With harmonic transition-state theory on RPBE//rev-vdW-DF2, we obtain for the reaction Mo(N(CH3)2)4* → Mo(N(CH3)2)3* + N(CH3)2* on Mo(321) precovered with 5.4 CH3 per nm² (supercell area of 1.67 nm²) (remark: the layer rearranges into a higher form than its reference, and a lower one may exist; the search may have missed a lower arrangement of the layer; may be too fast, as any rise to the separated fragments isn't counted) a log10 of the reactive sticking probability at 300 °C, assuming no blocking by the layer of -32.3.
Calculations on a wurtzite Zn0.67Mg0.33O(0001) capacitor with short-circuited Ta(110) electrodes (8 cation planes, ordered alloy with the minority cation along zigzag chains, strained bcc Ta electrodes (film lattice), single ferroelectric domain) with LDA on r2SCAN+rVV10 geometries (remark: not checked against measurements; an interface reacted; carriers spilled into the film in r2SCAN+rVV10, so barriers and fields reflect a pinned band edge, not the interface) yield an out-of-plane electric field E_film (negative if opposed to the polarization P) of 0.2 MV/cm.
Calculations on gaseous SiCl3(OSiH3) (name: trichloro(siloxy)silane) with binary-encounter-Bethe (BEB) theory on G0W0 levels//ωB97X-D3(BJ) (remark: not checked against measurements) yield an electron collisional ionisation rate coefficient in a Maxwellian plasma with kT_e = 2 eV of 2.2e-16 m³/s, an electron collisional ionisation rate coefficient in a Maxwellian plasma with kT_e = 3 eV of 2.5e-15 m³/s, an electron collisional ionisation rate coefficient in a Maxwellian plasma with kT_e = 5 eV of 2e-14 m³/s and an electron collisional ionisation rate coefficient in a Maxwellian plasma with kT_e = 10 eV of 1.2e-13 m³/s.
Calculations on V-doped β-Ga2O3 (C2/m, 1.67% of Ga sites substituted, 6.3×10²⁰ cm⁻³) (periodic neutral impurity centers, 6 O in the first coordination shell, pristine r2SCAN lattice vectors, non-SOC calculation) with r²SCAN (remark: not checked against measurements) yield an impurity scattering potential for electrons (rms matrix element times cell volume) at q = 0.56 Å⁻¹ and 0.92 eV from the conduction band edge of 38 eV Å³.
With PBEsol on HSE06 geometries, we obtain for an O vacancy (charge 0; 0.7 Å into the amorphous In3GaZn2O8 from the interface; nearest its centre are In at 1.6 Å, In at 2.2 Å and In at 2.4 Å) in a stack of all-amorphous HfO2-on-In3GaZn2O8 stack (remark: atoms' shifts narrowly missed their lab check; one small model of the interface) a change in initial-state In 3d binding energy caused by the defect at one atom 1.6 Å from its centre of -0.12 eV, a change in initial-state In 3d binding energy caused by the defect at one atom 2.2 Å from its centre of 0.27 eV, a change in initial-state In 3d binding energy caused by the defect at one atom 2.4 Å from its centre of 0.31 eV, a change in initial-state O 1s binding energy caused by the defect at one atom 2.4 Å from its centre of 0.25 eV, a change in initial-state Hf 4f binding energy caused by the defect at one atom 2.4 Å from its centre of 0.04 eV and a change in initial-state O 1s binding energy caused by the defect at one atom 2.5 Å from its centre of 0.29 eV.
Calculations on a Ni-on-In substitution in bixbyite indium(III) oxide (Ia-3) (S6-symmetric In site, charge -1, 2 unpaired electrons, free-carrier scattering excluded, 1×10²⁰ defects cm⁻³) with PBEsol (partly with r2SCAN force constants) + T-matrix and Boltzmann transport (remark: the same calculation in r2SCAN missed its lab check on dopants that give free carriers; the defect's scattering is probably a little low; leaves out scattering by the defect's spin or reorientation) yield a κL (300 K, defect IFC perturbation only) of 12.4 W/m·K.
With LAK on r2SCAN geometries, we obtain for an O atom (bonded to 2 Ga and 1 Zn; 2.86 Å from the defect) at an O vacancy (charge 0; the missing O was bonded to 2 Ga and 1 Zn; nearest metals Ga at 1.4 Å, Zn at 1.8 Å, Ga at 2.0 Å, Zn at 3.1 Å and Zn at 3.2 Å) in amorphous Ga-Zn-O with Ga:Zn = 1:1 (remark: such values missed their lab check; a learned potential made the glass) a C_Q(¹⁷O) of 3.64 MHz.
With GGA-PBEsol, we obtain for (Mg, Zr)-codoped w-GaN with Mg on 16.7% and Zr on 16.7% of cation sites ((0001) film, +2% biaxial strain, Ga32Mg8Zr8N48 SQS cell, homogeneous polarization switching via the h-BN-like structure) (remark: not checked against measurements) a polarization switching barrier of 223.2 meV per formula unit, an end-point energy difference of the switching path (final minus initial) at fixed dopant arrangement of -0.8 meV per formula unit and a Psp (half the switching charge along c) of 108.5 μC cm⁻².
Calculations on the gas-phase V(N(CH3)2)4···H reactant complex of the abstraction giving V(CH3NCH2)(N(CH3)2)3 + H2 (spin triplet) with PBE0-D3(BJ)//ωB97X-D3(BJ) (remark: not checked against measurements) yield an enthalpy relative to the separated reactants at 298 K of -1.9 kJ mol⁻¹.
With r2SCAN molecular dynamics, we obtain for the recoil ejection of HfCl from the surface of hydroxylated m-HfO2 (-111) with 2.3/nm² terminal OH and 2.3/nm² bridging OH, subsequently modified by adding HCl (0.8/nm²) (14.87 eV recoil of HfCl as a whole along the outward surface normal, 6 Hf-O bonds to the surface, Hf 2.41 Å below the highest atom, 1.31 nm² cell, 0 K, single trajectory, departing fragment = kicked atoms plus any ligands still attached, minus any atoms that broke away) (remark: may be off, as the trajectory didn't conserve energy well) an E_kin,n of the outgoing fragment at 14.8 fs of 13.15 eV, an E_kin,n of the outgoing fragment at 29.8 fs of 10.35 eV, an E_kin,n of the outgoing fragment at 47.8 fs of 7.50 eV, an E_kin,n of the outgoing fragment at 68.8 fs of 5.04 eV, an E_kin,n of the outgoing fragment at 94.3 fs of 2.93 eV and an E_kin,n of the outgoing fragment at 130.3 fs of 1.71 eV.
With LDA, we obtain for the Ruddlesden-Popper form of Ba4Zr3O10 ((001) growth plane, +2% equibiaxial strain, Cmce, ideal Ruddlesden–Popper axes a ≤ b) (remark: the same calculation in PBEsol on the r2SCAN+rVV10 structure missed its lab check; its symmetry isn't settled) an electronic contribution to the permittivity along a of 4.71, a high-frequency dielectric constant along b of 4.71 and a cc component of the high-frequency dielectric tensor ε∞ of 4.78.
Calculations on the reaction Si2Cl6* → 2 SiCl3* on Si-terminated tetragonal MoSi2(112) precovered with 3.2 PF3 per nm² (1.24 nm² cell) with rev-vdW-DF2 (remark: this method missed its lab check on clean surfaces' barriers; an adsorbed state may be short-lived; a lower path may have been missed; only an estimate, as no saddle converged) yield an Ea from the adsorbed reactant of 0.51 eV.
With PBE0-D3(BJ)/SMD//B3LYP-D4, we obtain for the aqueous cleavage of the Si-O bond of Si(CH3)(OH)2-OSiH3 (a cluster model of a low-k organosilicate) by acid hydrolysis with H3O⁺ (6 further explicit waters, etchant at 1 mol/L, associative path) (remark: this method missed its lab check; probably too high, as the hydronium must stay beside the bond) a ΔG‡(25 °C, largest rise from reactants or any earlier minimum) of 79.1 kJ mol⁻¹ and a log10 of the Eyring rate constant per bond (s⁻¹) at 25 °C and 1 M etchant of -1.1.
With harmonic transition-state theory on RPBE//rev-vdW-DF2, we obtain for the reaction Ni(tmeda)* → Ni* + tmeda* on Al-terminated NiAl(100) (tmeda: tetramethylethylenediamine) a base-10 logarithm of the forward reaction rate constant in s⁻¹ at 200 °C of 7.1, a base-10 logarithm of the forward reaction rate constant in s⁻¹ at 300 °C of 8.2, a base-10 logarithm of the forward reaction rate constant in s⁻¹ at 400 °C of 9.1 and a log₁₀(k_−1/s⁻¹), reverse step, per site with θ = 1 for each reacting adsorbate, T = 300 °C of 10.6.
Calculations on antipolar orthorhombic (Pbca) ZrO2 doped with 12.5 cat.% Sc, charge-compensated by oxygen vacancies on 3.12% of the O sites (on a (111) polar-phase template at -2% epitaxial strain, in its own energetically favored orientation, one Zr28Sc4O62 quasirandom configuration) with HSE06 on r2SCAN+rVV10 geometries (remark: not checked against measurements) yield a calculated band gap (counting any defect levels) of 5.2 eV.
With PBEsol on HSE06 geometries, we obtain for a Co-on-Al substitution in wurtzite aluminum nitride (charge -2, spin 1, about C1 symmetry, nucleus: Al with 4 N at 1.81 to 1.92 Å, 3.15 Å from the atom with the most spin) (remark: the isotropic part lacks core polarization) a ²⁷Al isotropic hyperfine coupling constant of 3.11 MHz and a ²⁷Al anisotropic hyperfine constant b (A∥ = a + 2b) of 0.70 MHz.
With rev-vdW-DF2, we obtain for the transition state for diffusion of O into the Pt(111) surface (the most weakly bound atom of an adsorbed layer of 10.6 O atoms/nm² (5 per cell), with the others left on the surface, between its most stable site on the surface and that up to 2.15 Å deep) (remark: the layer reconstructs the surface, and other reconstructions may be lower) an O height above the topmost atoms of the clean surface of -0.12 Å, an O–Pt nearest-neighbour distance of 1.98 Å, a shortest distance from this oxygen atom to another oxygen atom of the layer of 2.57 Å and a partial charge on O from Bader analysis of -0.70 e.
With G0W0@ωB97X-D3(BJ)//ωB97X-D3(BJ), we obtain for gaseous TeH(OtBu) (name: (tert-butoxo)hydridotellurium) a binding energy of occupied level 1 counted down from the HOMO, degenerate levels counted once of 8.2 eV.
Calculations on one impact of a neutral 25 eV Ne atom on structurally rearranged model of a-Si3N4 with F and NH species (θi = 0°, b = 1.77 Å from H at +0.7 Å and 1.30 Å from N at 0 Å relative to the top, T_slab = 0 K, depth positive below the host's top atom and negative above) with r2SCAN molecular dynamics (remark: one trajectory, not a mean; a learned potential made the glass) yield a slab kinetic energy at 146.7 fs of 8.99 eV and a slab kinetic energy at 186.9 fs of 7.96 eV.
With DD-r2SCAN, we obtain for a F-on-O substitution complexed with a P-on-Si substitution in orthorhombic disilicon dinitride oxide (Cmc21) (energetically preferred configuration in each charge state) (remark: not checked against measurements) a relaxation volume in charge state 0 of 8.6 Å³, a strain derivative of the formation energy in charge state 0 under tensile biaxial strain in the (001) plane of -172 meV/% and a strain derivative of the defect formation energy under uniaxial tension along [100], charge state 0 of -38 meV/%.
With DD-r2SCAN, we obtain for a Si-on-Al substitution complexed with a vacant La site in rhombohedral LAO (energetically preferred configuration in each charge state) (remark: rough, as the host's stress is far from linear; the supercell may bias an open shell's anisotropy; not checked against measurements) a lowest diagonal component of the elastic dipole tensor in its principal axes, for charge state -1 and a Fermi level at the valence band edge (positive if it swells the crystal) of -12.0 eV, a second-largest principal value of the elastic dipole tensor Pij at q = -1 with the Fermi level at the valence band edge (positive sign for expansion) of -6.5 eV and a maximum eigenvalue of the elastic dipole tensor Pij for q = -1 and EF = E_VBM (positive = expansive) of -4.6 eV.
With detailed balance with unit sticking on rev-vdW-DF2, we obtain for Al(N(CH3)2)2(acac) adsorbed on Al-terminated Ni2Al3(10-11) (acac: acetylacetonate) (remark: this method missed its lab check on binding energies) a desorption rate constant at 200 °C, log10(k/s⁻¹) of -15.5, a desorption rate constant at 300 °C, log10(k/s⁻¹) of -9.0 and a desorption rate constant at 400 °C, log10(k/s⁻¹) of -4.5.
Calculations on the first intermediate in the aqueous cleavage of the Si-Si bond of Si(OSiH3)(SiH3)2-SiH3 (a cluster model of silicon under its native oxide) by HF2⁻ (3 further explicit waters, etchant at 1 mol/L, associative path; at this point: adduct) with ωB97M-V/SMD//B3LYP-D4 yield a WBI(Si–Si_leaving) of 0.95, an IAO partial charge of the central Si of 0.55 e, an IAO atomic charge on the departing Si atom of 0.36 e and a Si-F Wiberg bond order (new bond) of 0.31.
With RPBE on r2SCAN geometries, we obtain for Re in solid solution in cubic zirconium carbide (Fm-3m) (chemical potentials bounded by the elemental phases or spontaneous vacancy formation, competing compounds not considered) (remark: the same calculation in r2SCAN missed its lab check; this route is in doubt) an equilibrium Ea for Zr-vacancy-assisted diffusion from the ground-state site, Zr-rich of 10.21 eV and an equilibrium activation energy for diffusion by the Zr vacancy mechanism, relative to its most stable site (C-rich limit) of 9.34 eV.
Calculations on the reaction CH3CC* → CH2CC* + H* on Al-terminated D023-ZrAl3(110) with rev-vdW-DF2 yield a transition-state C–H bond length for the bond being broken of 1.64 Å, a magnitude of the imaginary frequency at the transition state in the rigid-slab approximation of 1132 cm⁻¹, a net QTAIM charge on the adsorbate in the transition state of -2.85 e and a ZPE correction to Ea,fwd of -0.17 eV.
With GGA-PBEsol, we obtain for a 3-atom Pt cluster on TiN(111), with a full layer of F in the places of the next N (lowest form found, including any reaction with the surface) (remark: the same calculation in r2SCAN+rVV10 missed its lab check; it reacts with the surface, and a lower structure may well be missing; an idealized termination) a cluster binding energy per atom vs. separated adatoms on the surface (positive = bound) of 1.06 eV and a formation energy per atom with respect to bulk metal of 1.40 eV.
Calculations on the gas-phase oxidative addition of H2S to Ru(dmbd)(CO)2 to give RuH(dmbd)(SH)(CO)2 (dmbd: 2,3-dimethylbutadiene) with PBE0-D3(BJ)//ωB97X-D3(BJ) (remark: the same calculation in ωB97M-V missed its lab check on transition metals' reaction enthalpies; a species has a lower, rearranged form; the path may end in a higher isomer of the product) yield an enthalpy of reaction at 298 K of -75.5 kJ mol⁻¹.
Calculations on Al-doped monoclinic HfO2 (P21/c) with Al on 12.5% of cation sites and charge-compensating vacancies on 3.12% of O sites (on a (001) polar-phase template at 0% epitaxial strain, in its own energetically favored orientation, one Hf28Al4O62 quasirandom configuration) with HSE06 on r2SCAN+rVV10 geometries (remark: not checked against measurements; a more distorted form of the stress-free polar phase is lower) yield a highest occupied level relative to that of the polar Pca2_1 film, aligned at the anions of -0.01 eV and a CBM position referenced to the CBM of the polar Pca21 film, using anion alignment of 0.04 eV.
With PBEsol on HSE06 geometries, we obtain for an As-on-N substitution complexed with a B-on-Ga substitution in alpha-gallium nitride (charge +1, spin 1/2, about Cs symmetry, nucleus: Ga with 4 N at 1.93 to 2.01 Å, 4.77 Å from the atom with the most spin, mean of 2 alike) a ⁶⁹Ga quadrupolar coupling constant CQ of 16.9 MHz and a spin-up minus spin-down electron count in the atom's Voronoi cell of 0.011 electrons.
Calculations on an O atom (bonded to 3 In and 1 Ga; 3.95 Å from the defect) at interstitial H (charge -1; as a hydroxyl; nearest metals In at 2.7 Å, In at 2.7 Å, In at 2.7 Å, In at 2.8 Å and Ga at 3.1 Å) in amorphous In-Ga-Zn oxide (In:Ga:Zn = 3:1:1) with HSE06 on r2SCAN geometries (remark: such values missed their lab check; a learned potential made the glass; metals trap two of the electrons, and in HSE06 such forms are almost never as stable as charge +1; includes a lasting rearrangement of the glass) yield a C_Q(¹⁷O) of 3.08 MHz.
With HSE06 on r2SCAN+rVV10 geometries, we obtain for La- and Cl-doped o-ZrO2 (Pca2₁), La on 3.12% of cation sites and Cl on 1.56% of anion sites (zero stress, single Zr31LaO63Cl SQS, homogeneous polarization switching via the tetragonal phase) (remark: not checked against measurements) a polarization switching barrier of 52.5 meV per formula unit.
Calculations on the aqueous cleavage of the Si-O bond of Si(CH3)2(OH)-OSi(OH)3 (a cluster model of a low-k organosilicate) by HF2⁻ (3 further explicit waters, etchant at 1 mol/L, associative path) with r2SCAN-D4/SMD//B3LYP-D4 (remark: this method missed its lab check; no saddle was found, so a constrained structure stands in for it) yield a G_rel of transition state 2 (H transfer and Si–O bond rupture, 25 °C, zero at the isolated reactants) of 60.4 kJ mol⁻¹.